Simulation summary

- Cr1 Mg1 O7 P2 (C2): r2SCAN+U, with HSE06's ε∞ maximum electromechanical coupling coefficient k_t² 2.8 %, largest g33 over all crystal orientations 47.5 mV m/N, largest ratio of the squared effective piezoelectric coefficient e31,f to the absolute permittivity 12.3 GPa, max. thickness-shear k² 9.4 %
- manganese selenogallate (MnGa₂Se₄) (I4̄): r2SCAN+rVV10, with HSE06's ε∞ maximum electromechanical coupling coefficient k_t² 0.1 %, largest g33 over all crystal orientations 20.9 mV m/N, largest ratio of the squared effective piezoelectric coefficient e31,f to the absolute permittivity 0.2 GPa, max. thickness-shear k² 0.4 %
- Ga1 In1 O6 Te1 (P321): r2SCAN maximum electromechanical coupling coefficient k_t² 0.0 %, highest longitudinal piezoelectric charge constant 0.6 pC/N, maximum longitudinal piezoelectric stress coefficient 0.08 C m⁻², maximum effective transverse piezoelectric coefficient e31,f 0.23 C m⁻², largest g33 over all crystal orientations 5.8 mV m/N, largest ratio of the squared effective piezoelectric coefficient e31,f to the absolute permittivity 0.5 GPa
- scandium gallium oxide (ScGaO₃) (P6₃cm): r2SCAN maximum electromechanical coupling coefficient k_t² 0.7 %, highest longitudinal piezoelectric charge constant 2.5 pC/N, maximum longitudinal piezoelectric stress coefficient 0.57 C m⁻², maximum effective transverse piezoelectric coefficient e31,f 0.29 C m⁻², largest g33 over all crystal orientations 18.0 mV m/N, largest ratio of the squared effective piezoelectric coefficient e31,f to the absolute permittivity 0.7 GPa
- ordered In₀.₁₂₅Al₀.₈₇₅N (Cm): r2SCAN maximum electromechanical coupling coefficient k_t² 5.6 %, highest longitudinal piezoelectric charge constant 4.91 pC/N, maximum longitudinal piezoelectric stress coefficient 1.35 C m⁻², maximum effective transverse piezoelectric coefficient e31,f 0.96 C m⁻², largest g33 over all crystal orientations 52.9 mV m/N, largest ratio of the squared effective piezoelectric coefficient e31,f to the absolute permittivity 10.4 GPa
- As1 O3 Sc1 (Pnma): a symmetry test for piezoelectricity maximum electromechanical coupling coefficient k_t² 0.0 %, highest longitudinal piezoelectric charge constant 0.0 pC/N, unsigned longitudinal piezoelectric modulus d in the c direction 0.0 pC/N, maximum longitudinal piezoelectric stress coefficient 0.00 C m⁻², maximum effective transverse piezoelectric coefficient e31,f 0.00 C m⁻², largest g33 over all crystal orientations 0.0 mV m/N
- indium aluminum nitride (InAl₂N₃) (Cmc2₁): r2SCAN maximum electromechanical coupling coefficient k_t² 6.3 %, highest longitudinal piezoelectric charge constant 6.04 pC/N, maximum longitudinal piezoelectric stress coefficient 1.47 C m⁻², maximum effective transverse piezoelectric coefficient e31,f 1.09 C m⁻², largest g33 over all crystal orientations 55.0 mV m/N, largest ratio of the squared effective piezoelectric coefficient e31,f to the absolute permittivity 11.5 GPa
- barium lutetium oxide (Ba₃Lu₄O₉) (R3): r2SCAN maximum electromechanical coupling coefficient k_t² 0.4 %, highest longitudinal piezoelectric charge constant 2.4 pC/N, maximum longitudinal piezoelectric stress coefficient 0.58 C m⁻², maximum effective transverse piezoelectric coefficient e31,f 0.41 C m⁻², largest g33 over all crystal orientations 12.3 mV m/N, largest ratio of the squared effective piezoelectric coefficient e31,f to the absolute permittivity 1.0 GPa
- Cr1 O6 Sb1 Ti1 (P4₂nm): r2SCAN+U, with HSE06's ε∞ maximum electromechanical coupling coefficient k_t² 0.5 %, largest g33 over all crystal orientations 11.6 mV m/N, largest ratio of the squared effective piezoelectric coefficient e31,f to the absolute permittivity 2.2 GPa, max. thickness-shear k² 1.2 %
- lithium manganese vanadium fluoride (LiMnVF₆) (P321): r2SCAN+U, with HSE06's ε∞ maximum electromechanical coupling coefficient k_t² 0.0 %, largest g33 over all crystal orientations 6.5 mV m/N, largest ratio of the squared effective piezoelectric coefficient e31,f to the absolute permittivity 1.0 GPa, max. thickness-shear k² 0.6 %
- GaAlO3 (Pna21): r2SCAN+rVV10 maximum electromechanical coupling coefficient k_t² 0.9 %, highest longitudinal piezoelectric charge constant 2.73 pC/N, maximum longitudinal piezoelectric stress coefficient 0.60 C m⁻², maximum effective transverse piezoelectric coefficient e31,f 0.43 C m⁻², largest g33 over all crystal orientations 22.9 mV m/N, largest ratio of the squared effective piezoelectric coefficient e31,f to the absolute permittivity 1.5 GPa
- Zr11VO24 (P1): r2SCAN, with HSE06's ε∞ maximum electromechanical coupling coefficient k_t² 0.3 %, largest g33 over all crystal orientations 13.0 mV m/N, largest ratio of the squared effective piezoelectric coefficient e31,f to the absolute permittivity 0.8 GPa, max. thickness-shear k² 0.6 %
- barium cobalt aluminum fluoride (Ba₂Co₂AlF₁₁) (P3₂): r2SCAN+U, with HSE06's ε∞ maximum electromechanical coupling coefficient k_t² 6.0 %, largest g33 over all crystal orientations 165.0 mV m/N, largest ratio of the squared effective piezoelectric coefficient e31,f to the absolute permittivity 4.2 GPa, max. thickness-shear k² 9.8 %
- Ba1 Fe1 K1 Na2 O18 Si4 Ti3 (P1): r2SCAN+U, with HSE06's ε∞ maximum electromechanical coupling coefficient k_t² 1.4 %, largest g33 over all crystal orientations 45.4 mV m/N, largest ratio of the squared effective piezoelectric coefficient e31,f to the absolute permittivity 1.7 GPa, max. thickness-shear k² 2.9 %
- scandium zirconium oxide (Sc₂Zr₅O₁₃) (R3): r2SCAN maximum electromechanical coupling coefficient k_t² 0.6 %, highest longitudinal piezoelectric charge constant 2.9 pC/N, maximum longitudinal piezoelectric stress coefficient 0.73 C m⁻², maximum effective transverse piezoelectric coefficient e31,f 0.24 C m⁻², largest g33 over all crystal orientations 9.4 mV m/N, largest ratio of the squared effective piezoelectric coefficient e31,f to the absolute permittivity 0.2 GPa
- In2TeS2 (I41md): r2SCAN+rVV10 maximum electromechanical coupling coefficient k_t² 1.7 %, highest longitudinal piezoelectric charge constant 8.4 pC/N, maximum longitudinal piezoelectric stress coefficient 0.20 C m⁻², maximum effective transverse piezoelectric coefficient e31,f 0.20 C m⁻², largest g33 over all crystal orientations 127.8 mV m/N, largest ratio of the squared effective piezoelectric coefficient e31,f to the absolute permittivity 0.7 GPa